{"formula": "NaO2Cl", "sg": "C2/c, #15", "case": "+0.5% [001] uniaxial strain", "xc": "r²SCAN", "volume [A^3/atom]": 15}
{"formula": "HgZnS2", "sg": "P3m1", "xc": "PET-OMAD-S (machine-learned potential)", "volume [A^3/atom]": 22}